Computed values

Task: estimate the LAK on r2SCAN geometries result for an In atom (neighbours O at 2.16, 2.17, 2.18, 2.19, 2.21 and 2.21 Å; nearest metal Ga at 2.96 Å; 3.85 Å from the defect) at interstitial H (charge 0; as H on metal; nearest metals Zn at 1.8 Å, Zn at 2.3 Å, In at 3.2 Å, Ga at 3.2 Å and In at 3.3 Å) in amorphous InGaZnO$_4$ (a-InGaZnO$_4$) (remark: a learned potential made the glass; the structure isn't a minimum in HSE06; the isotropic part lacks core polarization; this form is never the stable one in HSE06).
Answer: isotropic ¹¹⁵In hyperfine coupling -19.3 MHz, principal ¹¹⁵In hyperfine value (smallest in size) -18.7 MHz, principal ¹¹⁵In hyperfine value (middle in size) -19.3 MHz and principal ¹¹⁵In hyperfine value (largest in size) -19.8 MHz

Task: estimate the DFT (r2SCAN) result for an In atom (neighbours O at 2.11, 2.11, 2.19, 2.21, 2.23 and 2.59 Å; nearest metal Zn at 2.94 Å; 4.19 Å from the defect) at an O vacancy (charge +1; the missing O was bonded to 2 In and 1 Ga; nearest metals In at 1.7 Å, In at 2.1 Å, Ga at 2.1 Å, Ga at 3.2 Å and Zn at 3.4 Å) in amorphous In-Ga-Zn oxide (In:Ga:Zn = 2:1:2) (remark: not checked against measurements; a learned potential made the glass; it may ionize in a larger cell; this method's Ga and In couplings were 30 to 70% too small in two measured radicals; the isotropic part lacks core polarization; this form is never the stable one in HSE06).
Answer: isotropic ¹¹⁵In hyperfine coupling 47.8 MHz, principal ¹¹⁵In hyperfine value (smallest in size) 47.1 MHz, principal ¹¹⁵In hyperfine value (middle in size) 47.4 MHz and principal ¹¹⁵In hyperfine value (largest in size) 48.8 MHz

Task: estimate the LAK on r2SCAN geometries result for an In atom (neighbours O at 2.08, 2.09, 2.23, 2.28, 2.30 and 2.38 Å; nearest metal In at 3.03 Å; 4.56 Å from the defect) at an O vacancy (charge +1; the missing O was bonded to 2 In and 1 Ga; nearest metals Ga at 1.9 Å, In at 2.7 Å, Ga at 3.0 Å, Ga at 3.2 Å and In at 3.2 Å) in amorphous In-Ga oxide (In:Ga = 1:2) (remark: not checked against measurements; a learned potential made the glass; it may ionize in a larger cell; the isotropic part lacks core polarization; this form is never the stable one in HSE06).
Answer: isotropic ¹¹⁵In hyperfine coupling 66.4 MHz, principal ¹¹⁵In hyperfine value (smallest in size) 65.8 MHz, principal ¹¹⁵In hyperfine value (middle in size) 65.9 MHz and principal ¹¹⁵In hyperfine value (largest in size) 67.6 MHz

Task: estimate the HSE06 on r2SCAN geometries result for an In atom (neighbours O at 2.08, 2.10, 2.13 and 2.33 Å; nearest metal Ga at 3.05 Å; 1.89 Å from the defect) with the most spin in its sphere at an O vacancy (charge +1; the missing O was bonded to 1 In and 2 Ga; nearest metals Ga at 1.7 Å, In at 1.9 Å, Ga at 2.6 Å, Ga at 3.3 Å and In at 3.4 Å) in amorphous In-Ga oxide (In:Ga = 1:1) (remark: not checked against measurements; a learned potential made the glass; this method's Ga and In couplings were 30 to 70% too small in two measured radicals; the isotropic part lacks core polarization; this form is never the stable one in HSE06).
Answer: isotropic ¹¹⁵In hyperfine coupling 2148 MHz, principal ¹¹⁵In hyperfine value (smallest in size) 2054 MHz, principal ¹¹⁵In hyperfine value (middle in size) 2056 MHz and principal ¹¹⁵In hyperfine value (largest in size) 2334 MHz

Q: What does HSE06 on r2SCAN geometries give for an In atom (neighbours O at 2.05, 2.06, 2.10 and 2.15 Å; nearest metal Zn at 3.22 Å; 5.03 Å from the defect) at an O vacancy (charge +1; the missing O was bonded to 2 In and 1 Ga; nearest metals In at 1.9 Å, In at 2.1 Å, Ga at 2.3 Å, In at 3.3 Å and In at 3.7 Å) in amorphous multicomponent oxide with In, Ga and Zn cations in a mole ratio of 3:1:2 (remark: not checked against measurements; a learned potential made the glass; it may ionize in a larger cell; this method's Ga and In couplings were 30 to 70% too small in two measured radicals; the isotropic part lacks core polarization; this form is never the stable one in HSE06)?
A: The isotropic ¹¹⁵In hyperfine coupling is 61.8 MHz, the principal ¹¹⁵In hyperfine value (smallest in size) is 60.6 MHz, the principal ¹¹⁵In hyperfine value (middle in size) is 61.0 MHz and the principal ¹¹⁵In hyperfine value (largest in size) is 63.7 MHz.

Q: What does LAK on r2SCAN geometries give for an In atom (neighbours O at 2.08, 2.10, 2.14, 2.20 and 2.25 Å; nearest metal Zn at 3.11 Å; 5.16 Å from the defect) at an O vacancy (charge +1; the missing O was bonded to 2 In and 2 Zn; nearest metals In at 1.7 Å, Zn at 2.2 Å, Zn at 2.5 Å, In at 2.6 Å and Zn at 2.9 Å) in amorphous indium zinc oxide with an atomic In:Zn ratio of 1:2 (remark: not checked against measurements; a learned potential made the glass; it may ionize in a larger cell; the isotropic part lacks core polarization; this form is never the stable one in HSE06)?
A: The isotropic ¹¹⁵In hyperfine coupling is 21.5 MHz, the principal ¹¹⁵In hyperfine value (smallest in size) is 21.0 MHz, the principal ¹¹⁵In hyperfine value (middle in size) is 21.2 MHz and the principal ¹¹⁵In hyperfine value (largest in size) is 22.3 MHz.

Task: estimate the HSE06 on r2SCAN geometries result for an In atom (neighbours O at 2.06, 2.07, 2.11 and 2.20 Å; nearest metal Zn at 3.11 Å; 2.26 Å from the defect) at an O vacancy (charge +1; the missing O was bonded to 2 In and 1 Ga; nearest metals In at 1.6 Å, In at 2.3 Å, Ga at 2.8 Å, Zn at 3.3 Å and Ga at 3.4 Å) in amorphous multicomponent oxide with In, Ga and Zn cations in a mole ratio of 1:3:2 (remark: not checked against measurements; a learned potential made the glass; this method's Ga and In couplings were 30 to 70% too small in two measured radicals; the isotropic part lacks core polarization; this form is never the stable one in HSE06).
Answer: isotropic ¹¹⁵In hyperfine coupling 424 MHz, principal ¹¹⁵In hyperfine value (smallest in size) 390 MHz, principal ¹¹⁵In hyperfine value (middle in size) 393 MHz and principal ¹¹⁵In hyperfine value (largest in size) 489 MHz

Task: estimate the DFT (r2SCAN) result for an In atom (neighbours O at 2.09, 2.14, 2.14, 2.14, 2.27 and 2.59 Å; nearest metal In at 3.03 Å; 3.8 Å from the defect) at an O vacancy (charge +1; the missing O was bonded to 1 In, 1 Ga and 2 Zn; nearest metals Zn at 1.8 Å, Zn at 2.1 Å, In at 2.1 Å, Ga at 2.4 Å and Zn at 3.5 Å) in amorphous multicomponent oxide with In, Ga and Zn cations in a mole ratio of 1:1:2 (remark: not checked against measurements; a learned potential made the glass; it may ionize in a larger cell; this method's Ga and In couplings were 30 to 70% too small in two measured radicals; the isotropic part lacks core polarization; this form is never the stable one in HSE06).
Answer: isotropic ¹¹⁵In hyperfine coupling 106 MHz, principal ¹¹⁵In hyperfine value (smallest in size) 105 MHz, principal ¹¹⁵In hyperfine value (middle in size) 106 MHz and principal ¹¹⁵In hyperfine value (largest in size) 108 MHz

Task: estimate the HSE06 on r2SCAN geometries result for an In atom (neighbours O at 2.06, 2.10, 2.11, 2.12 and 2.17 Å; nearest metal Zn at 3.05 Å; 4.15 Å from the defect) at an O vacancy holding two H (charge +1; as two H on metals; the missing O was bonded to 3 In and 1 Zn; nearest metals In at 2.2 Å, In at 2.2 Å, In at 2.5 Å, Zn at 2.6 Å and In at 3.3 Å) in amorphous In-Zn oxide (In:Zn = 2:1) (remark: a learned potential made the glass; the structure isn't a minimum in HSE06; this method's Ga and In couplings were 30 to 70% too small in two measured radicals; the isotropic part lacks core polarization; this form is never the stable one in HSE06).
Answer: isotropic ¹¹⁵In hyperfine coupling -53.1 MHz, principal ¹¹⁵In hyperfine value (smallest in size) -50.5 MHz, principal ¹¹⁵In hyperfine value (middle in size) -54.1 MHz and principal ¹¹⁵In hyperfine value (largest in size) -54.6 MHz

Task: estimate the HSE06 on r2SCAN geometries result for an In atom (neighbours O at 2.11, 2.17, 2.17, 2.18, 2.29 and 2.32 Å; nearest metal Zn at 3.25 Å; 5.1 Å from the defect) at an O vacancy (charge +1; the missing O was bonded to 3 In and 1 Zn; nearest metals In at 1.9 Å, In at 2.1 Å, In at 2.7 Å, Zn at 2.7 Å and In at 3.6 Å) in amorphous multicomponent oxide with In, Ga and Zn cations in a mole ratio of 5:1:3 (remark: not checked against measurements; a learned potential made the glass; it may ionize in a larger cell; this method's Ga and In couplings were 30 to 70% too small in two measured radicals; the isotropic part lacks core polarization; this form is never the stable one in HSE06).
Answer: isotropic ¹¹⁵In hyperfine coupling 70.2 MHz, principal ¹¹⁵In hyperfine value (smallest in size) 68.0 MHz, principal ¹¹⁵In hyperfine value (middle in size) 68.1 MHz and principal ¹¹⁵In hyperfine value (largest in size) 74.4 MHz

Q: What does LAK on r2SCAN geometries give for an In atom (neighbours O at 2.05, 2.13, 2.16, 2.26 and 2.37 Å; nearest metal Ga at 2.79 Å; 2.13 Å from the defect) at an O vacancy (charge +1; the missing O was bonded to 1 In, 1 Ga and 1 Zn; nearest metals Ga at 1.9 Å, In at 2.1 Å, Zn at 2.1 Å, Zn at 3.4 Å and Ga at 3.5 Å) in amorphous multicomponent oxide with In, Ga and Zn cations in a mole ratio of 1:2:1 (remark: not checked against measurements; a learned potential made the glass; the isotropic part lacks core polarization; this form is never the stable one in HSE06)?
A: The isotropic ¹¹⁵In hyperfine coupling is 1129 MHz, the principal ¹¹⁵In hyperfine value (smallest in size) is 1081 MHz, the principal ¹¹⁵In hyperfine value (middle in size) is 1083 MHz and the principal ¹¹⁵In hyperfine value (largest in size) is 1224 MHz.

Task: estimate the HSE06 on r2SCAN geometries result for an In atom (neighbours O at 2.07, 2.09, 2.12, 2.19 and 2.20 Å; nearest metal Ga at 3.00 Å; 4.5 Å from the defect) at an O vacancy (charge +1; the missing O was bonded to 3 Ga; nearest metals Ga at 1.7 Å, Ga at 2.1 Å, Ga at 2.4 Å, Ga at 3.4 Å and In at 3.6 Å) in amorphous multicomponent oxide with In, Ga and Zn cations in a mole ratio of 1:4:1 (remark: not checked against measurements; a learned potential made the glass; this method's Ga and In couplings were 30 to 70% too small in two measured radicals; the isotropic part lacks core polarization; this form is never the stable one in HSE06).
Answer: isotropic ¹¹⁵In hyperfine coupling 41.8 MHz, principal ¹¹⁵In hyperfine value (smallest in size) 40.2 MHz, principal ¹¹⁵In hyperfine value (middle in size) 40.5 MHz and principal ¹¹⁵In hyperfine value (largest in size) 44.8 MHz

Task: estimate the HSE06 on r2SCAN geometries result for an In atom (neighbours O at 2.08, 2.09, 2.12, 2.14 and 2.24 Å; nearest metal Zn at 3.12 Å; 4.13 Å from the defect) at an O vacancy (charge +1; the missing O was bonded to 1 In and 2 Ga; nearest metals Ga at 1.8 Å, In at 1.9 Å, Ga at 2.8 Å, Ga at 3.2 Å and Ga at 3.6 Å) in amorphous multicomponent oxide with In, Ga and Zn cations in a mole ratio of 2:3:1 (remark: not checked against measurements; a learned potential made the glass; this method's Ga and In couplings were 30 to 70% too small in two measured radicals; the isotropic part lacks core polarization; this form is never the stable one in HSE06).
Answer: isotropic ¹¹⁵In hyperfine coupling -26.6 MHz, principal ¹¹⁵In hyperfine value (smallest in size) -26.1 MHz, principal ¹¹⁵In hyperfine value (middle in size) -26.7 MHz and principal ¹¹⁵In hyperfine value (largest in size) -27.1 MHz

Q: What does LAK on r2SCAN geometries give for an In atom (neighbours O at 2.05, 2.10, 2.15, 2.18 and 2.26 Å; nearest metal Zn at 3.06 Å; 5.45 Å from the defect) at an O vacancy (charge +1; the missing O was bonded to 3 Zn; nearest metals Zn at 1.9 Å, Zn at 1.9 Å, Zn at 2.5 Å, Zn at 3.0 Å and Zn at 3.0 Å) in amorphous multicomponent oxide with In, Ga and Zn cations in a mole ratio of 1:1:4 (remark: not checked against measurements; a learned potential made the glass; it may ionize in a larger cell; the isotropic part lacks core polarization; this form is never the stable one in HSE06)?
A: The isotropic ¹¹⁵In hyperfine coupling is 129 MHz, the principal ¹¹⁵In hyperfine value (smallest in size) is 127 MHz, the principal ¹¹⁵In hyperfine value (middle in size) is 127 MHz and the principal ¹¹⁵In hyperfine value (largest in size) is 133 MHz.

Q: What does HSE06 on r2SCAN geometries give for an In atom (neighbours O at 2.11, 2.12, 2.15 and 2.16 Å; nearest metal Zn at 3.28 Å; 2.1 Å from the defect) with the most spin in its sphere at an O vacancy holding one H (charge 0; as H on metal; the missing O was bonded to 3 In; nearest metals In at 2.0 Å, In at 2.1 Å, In at 2.1 Å, Ga at 3.5 Å and In at 3.8 Å) in amorphous multicomponent oxide with In, Ga and Zn cations in a mole ratio of 3:1:1 (remark: not checked against measurements; a learned potential made the glass; it may ionize in a larger cell; this method's Ga and In couplings were 30 to 70% too small in two measured radicals; the isotropic part lacks core polarization; this form is never the stable one in HSE06)?
A: The isotropic ¹¹⁵In hyperfine coupling is 4929 MHz, the principal ¹¹⁵In hyperfine value (smallest in size) is 4849 MHz, the principal ¹¹⁵In hyperfine value (middle in size) is 4857 MHz and the principal ¹¹⁵In hyperfine value (largest in size) is 5081 MHz.

Q: What does DFT (r2SCAN) give for an In atom (neighbours O at 2.03, 2.08, 2.08 and 2.08 Å; nearest metal Zn at 3.02 Å; 2.51 Å from the defect) at an O vacancy holding one H (charge 0; as H on metal; the missing O was bonded to 3 In and 1 Ga; nearest metals In at 1.8 Å, In at 1.9 Å, In at 2.5 Å, In at 3.3 Å and In at 3.4 Å) in amorphous multicomponent oxide with In, Ga and Zn cations in a mole ratio of 4:1:1 (remark: not checked against measurements; a learned potential made the glass; it may ionize in a larger cell; this method's Ga and In couplings were 30 to 70% too small in two measured radicals; the isotropic part lacks core polarization; this form is never the stable one in HSE06)?
A: The isotropic ¹¹⁵In hyperfine coupling is 55.4 MHz, the principal ¹¹⁵In hyperfine value (smallest in size) is 53.7 MHz, the principal ¹¹⁵In hyperfine value (middle in size) is 54.9 MHz and the principal ¹¹⁵In hyperfine value (largest in size) is 57.6 MHz.